Formula & Symmetry & System & Theory & Remark & Result & measured \\
\hline
MgZn4O5 & Immm & Ni substituting for Zn (site 2 of 2), 1 in 20 & HSE06 & - & calculated widest gap near the Fermi level 3.152 eV; calculated gap between filled and empty levels 3.152 eV; net spin moment of the cell 2 μB; largest spin moment on one atom 1.737 μB & Zn0.8Mg0.2O (alloy, wurtzite, P63mc): optical gap 3.75 eV (film, 300 K, nominal composition, Mg fraction 0.1725 by EDX, Tauc plot of absorption) \\
ordered SnS0.75SeTe0.25 & Pm, no. 6 & neutral S vacancy defect (site 3 of 3), cell size N_atoms = 24 & PBEsol0 & - & calculated widest gap near the Fermi level 0.959 eV; calculated gap between filled and empty levels 0.959 eV & - \\
Hg5ZnTe6 & P3m1, no. 156 & - & B3LYP & - & calculated widest gap near the Fermi level 0.407 eV; calculated gap between filled and empty levels 0.407 eV & - \\
antifluorite Mg2C & - & - & AM05 & - & calculated widest gap near the Fermi level 0.641 eV; calculated gap between filled and empty levels 0.641 eV & - \\
CaF2 & Pnma & Ce substituting for Ca, 1 in 8 & HSE06 & - & calculated widest gap near the Fermi level 8.075 eV; calculated gap between filled and empty levels 0.888 eV; net spin moment of the cell 2 μB; largest spin moment on one atom 1.452 μB & undoped CaF2 (Fm-3m): band gap 12.0 eV (approximate value) \\
Nb2Ir2GaBi & Fdd2 & Fe substituting for Ir, 1 in 8 & HISS & - & calculated widest gap near the Fermi level 0.244 eV; calculated gap between filled and empty levels 0.244 eV; net spin moment of the cell 1 μB; largest spin moment on one atom 2.410 μB & - \\
ordered Cd0.5Zn0.5Se0.875Te0.125 & Pm, no. 6 & - & HSE06 & - & calculated widest gap near the Fermi level 1.576 eV; calculated gap between filled and empty levels 1.576 eV & - \\
In3GaAl2P6 & Pm, no. 6 & neutral P vacancy defect (site 5 of 6), cell size N_atoms = 24 & RS-DDH & doubtful: a missing or small moment may come from starting with too little spin, or none & calculated widest gap near the Fermi level 0.755 eV; calculated gap between filled and empty levels 0.000 eV; net spin moment of the cell 0.000 μB; largest spin moment on one atom 0.000 μB & - \\